{"formula": "reconstructed bare monoclinic HfO₂(001) with O then replaced by 2 Br at 0.9 per nm²", "case": "recoil ejection of Br from the surface, bromine at the very top of the slab, attached through 1 Br–Hf bond, recoiling perpendicularly outward, 0 K, 1.06 nm² cell", "xc": "r2SCAN", "remark": "not checked against measurements", "energy required to fully detach neutral Br without re-optimisation of any atomic positions [eV]": 5.09}
{"formula": "h-boron nitride", "case": "Be–Be complex (Be_{B}–Be_{B}), at the measured lattice, charge +1, spin 3/2, about C1 symmetry, nucleus: N with 2 B at 1.46 Å and 1 Be at 1.67 Å, 2.55 Å from the atom with the most spin", "xc": "HSE06", "¹⁴N Fermi contact hyperfine constant [MHz]": 9.71, "axial part b of the ¹⁴N hyperfine interaction (A∥ = a_iso + 2b) [MHz]": 10.2, "¹⁴N quadrupole coupling constant e²qQ/h [MHz]": 4.41, "ηQ": 0.46, "Voronoi spin population of the atom [electrons]": 0.634, "atomic s spin population ρs (PAW sphere) [electrons]": 0.018}
{"formula": "Si-H bond oxidation by peracetic acid (CH3CO3H) together with HF in water, with the Si(SiH₃)₂(OH)-H cluster representing silicon", "case": "3 extra waters included explicitly, relative to the preassociated etchant at 1 M, multistep oxidation path", "xc": "LC-ωPBE-D3(BJ)/SMD//B3LYP-D4", "remark": "this method missed its lab check; the change with temperature is unreliable", "base-10 logarithm of the per-bond Eyring rate in s⁻¹ at 80 °C and a pre-associated etchant concentration of 1 mol L⁻¹": -6.8}
{"formula": "aqueous-phase scission by H₃PO₄ of the phosphorus–oxygen bond in PO(OH)₂-OPO(OH)₂ (a cluster representing phosphorus-doped silica glass)", "case": "3 further explicit waters, etchant at 1 mol/L, a second alternative to the lowest path found, dissociative path", "xc": "PBE0-D3(BJ)/SMD//B3LYP-D4", "remark": "this method missed its lab check; rough, as a constrained structure stands in for a saddle", "Gibbs energy of activation at 25 °C taken as the largest increase from the reactants or any preceding minimum [kJ/mol]": 125.8}